First-principles data

We ran DFT (PBEsol) on CoIrTi6 in I4/mmm (under +6.75% shear between [110] and [001]) and found that its net magnetization is 0.1 μ_B/atom. When La2Ir3GaSi4 in P-4m2 (at 6 GPa) is calculated with hybrid DFT (HSE06), the near-Fermi-level density of states (DOS, window half-width ≈ 0.2 eV) is 0.396 states/eV per atom.